Computed values

Calculations on V4SnC2Se (P-6m2) with GGA-PBEsol yield a formation energy of -0.6 eV/atom.